Calculated properties

4H-SiC, vanadium on the Si site adjacent to the C self-interstitial, 4H polytype, charge +1, spin 1, on the quasi-cubic site of Si, about C3v symmetry, nucleus: C with 1 C at 1.32 Å and 3 Si at 1.92 Å, 3.07 Å from the atom with the most spin / r2SCAN on HSE06 geometries (remark: the ground state is unsure; in a test radical the isotropic part was over 25% off the all-electron value) / isotropic ¹³C hyperfine coupling a -1.38 MHz / axial ¹³C hyperfine coupling b (A∥ = a + 2b) -1.90 MHz
C in Fd-3m, #227, O substitutional adjacent to a Sn substitutional (O_C–Sn_C), charge -1, spin 1/2, about C1 symmetry, nucleus: C with 4 C at 1.48 to 1.56 Å, 1.48 Å from the atom with the most spin / r2SCAN on HSE06 geometries (remark: in a test radical the isotropic part was over 25% off the all-electron value) / isotropic ¹³C hyperfine coupling a -23.9 MHz / axial ¹³C hyperfine coupling b (A∥ = a + 2b) 1.75 MHz